{"compound": "PdAuAg (1 0 0)", "space_group": "C2, No. 5", "system": "9.2 Å film", "method": "BEEF-vdW", "remark": "doubtful", "density of states within about 0.2 eV of the Fermi energy [states/eV per atom]": 0.356}
{"compound": "Pb3Sn2S4Se", "space_group": "I4mm, No. 107", "method": "PET-OMat-S (machine-learned potential)", "volume per atom [Å^3/atom]": 27}
{"compound": "TiSn3S4Te4", "space_group": "C2, No. 5", "system": "vanadium dopant on a tin site (next to 2 S and 4 Te), 1 in 6", "method": "r2SCAN", "substitution energy [eV]": -1.2}
{"compound": "HfCuZn (10-10)", "space_group": "P-62m, No. 189", "system": "17.5 Å film", "method": "BLYP", "remark": "doubtful: it includes the strain energy of another functional's geometry", "surface formation energy [J/m^2]": 1.9}
{"compound": "La5YAg4 (1 0 1)", "space_group": "P4/mmm, No. 123", "system": "11.0 Å film", "method": "HISS", "calculated band gap [eV]": 0.0}
{"compound": "Na2CdSTe (11-20)", "space_group": "P3m1, No. 156", "system": "6.8 Å film", "method": "LDA", "calculated band gap [eV]": 1.5}
{"compound": "Sc4AsSbBi2", "space_group": "P2/m, No. 10", "system": "phosphorus dopant on a bismuth site (site 1 of 2), 1 in 8", "method": "r2SCAN+D3(BJ)-ATM", "density of states within about 0.4 eV of the Fermi energy [states/eV per atom]": 0.188}
{"compound": "Hg3As2Cl2", "space_group": "P-1, No. 2", "method": "HSE06+D3(BJ)", "calculated width of the largest electronic gap close to E_F [eV]": 1.384, "calculated HOMO-LUMO gap [eV]": 1.384}
{"compound": "TaNbSnO6", "space_group": "C2, No. 5", "method": "MACE-MPA-0 (machine-learned potential)", "volume per atom [Å^3/atom]": 14}
{"compound": "MnPtPdNi5", "space_group": "P4/mmm, No. 123", "method": "MACE-MPA-0 (machine-learned potential)", "volume per atom [Å^3/atom]": 12}
{"compound": "Ti2InN", "space_group": "R-3m", "system": "Al substituting for In, 1 in 7", "method": "PBEsol", "substitution energy [eV]": -0.1}
{"compound": "CoPtF6", "space_group": "P-31c, No. 163", "system": "neutral platinum vacancy, 48-atom cell", "method": "PBEsol+DMFT", "largest long-lived d-shell local moment in the paramagnetic state [μ_B]": 3.806, "largest instantaneous d-electron local moment [μ_B]": 3.831}
{"compound": "CrPt2Al4", "space_group": "C2/m, No. 12", "system": "silicon dopant on an aluminum site (11-fold site), 1 in 24", "method": "r2SCAN", "remark": "doubtful", "net magnetic moment of the simulation cell (spin only) [μ_B]": 0.115}
{"compound": "Mn10FeOs", "space_group": "P1, No. 1", "method": "r2SCAN", "remark": "doubtful", "average nearest-neighbor distance [Å]": 2.394}
{"compound": "Ru5Al6", "space_group": "C2/m, No. 12", "method": "HSE06", "density of states within about 0.4 eV of the Fermi energy [states/eV per atom]": 0.388}
{"compound": "Tl2MnCl2Br4 (1 0 1)", "space_group": "I4/mmm, No. 139", "system": "11.4 Å film", "method": "PBEsol", "ionization potential [eV]": 6.5}